DFT results

According to M06, CuPN₂ [I4̄2d, tetragonal] has a calculated E_g^dir of 4.759 eV.